First-principles data

Crystal  Space group  Method  Incompressibility [GPa]  experiment
IrTiGe  P6̄m2  PBEsol  212  -
TaAu₃Se₄  P4̄3m  PBEsol  35  -
ScCr2W3  Cm  PET-OMat-S (machine-learned potential)  206  -
CdZn₃Cs₄As₄  I4̄2m  PBEsol  20  -
Mo2S2TeSe  Imm2  PET-MAD-S 1.6 (machine-learned potential)  58  -
Ir₂ZrHfSb₂  P4̄2m  PET-OMat-S (machine-learned potential)  143  -
Al₃PdRh₂  P4/mmm  PBEsol  196  -
ZnHgS₂  I4̄2d  Stillinger-Weber (force field)  75  -
Mo₂WCr₃C₆  P3m1  PBEsol  370  -
InPt₄Pd₄  I4/mmm  PBEsol  225  -
Al₄Ga₂P₃Sb₃  P4̄m2  PET-MAD-S 1.6 (machine-learned potential)  62  -
MnGaGe  P4/nmm  PET-OMat-S (machine-learned potential)  104  -
Ag₂MgSiTeS₃  Cm  PET-MAD-S 1.6+D3(BJ) (machine-learned potential)  56  -
BiSn₃Ni₁₂  P4/mmm  PET-OMat-S (machine-learned potential)  158  -
wurtzite ZnO  P63mc  PBEsol  145  bulk modulus 143 GPa (wurtzite)
Nb2PtAl3  P63/mmc  PET-MAD-S 1.6 (machine-learned potential)  167  -
half-Heusler RhTiSb  F4̄3m  PBEsol  157  -
Au₂RhIr₃La₄  Cm  r2SCAN  92  -
Zn₃Cu₂PdSc₂Hf  Amm2  SevenNet-0 (machine-learned potential)  104  -
ZrHf₄C₂N₃  C2/m  PBEsol  265  -
Ni₅Pt₄  I4/mmm  EAM (force field)  205  -
W₂TaB₆  R3̄m  r2SCAN  317  -
Al₆NiFe₅  Cmmm  EAM (force field)  77  -
BiAg₂SbF₈  I4/mmm  PBEsol  82  -
PtWCr₂  Ama2  SevenNet-0 (machine-learned potential)  256  -
GaAl₃Ag₈  Cm  PET-MAD-S 1.6 (machine-learned potential)  83  -
Pt₅Ti₅Ge₃Si₂  R3m  MACE-MPA-0+D3(BJ) (machine-learned potential)  184  -
Zn₃AuPt₂  P4/mmm  PBEsol  176  -
Zr8Ga4BC3  R-3m  PET-OMAD-S (machine-learned potential)  119  -
Hg₂MgSe₃  Cm  PET-MAD-S 1.6 (machine-learned potential)  46  -
Mn₃MoTi₂  P4/mmm  PBEsol  224  -
ZrHf₃Ba₆O₁₄  Amm2  MACE-MPA-0 (machine-learned potential)  125  -